Calculations on a near-interface V_O–H defect in the m-HfO2(001)/a-SiO2 stack (5.9 Å into the monoclinic HfO2 from interface 1) with HISS (remark: one site in one model; includes a wider rearrangement of the stack; its depth differs with its charge; the same calculation in HSE06 missed its lab check) yield a +1/-1 transition energy with respect to the valence-band top of monoclinic HfO2 of 5.89 eV.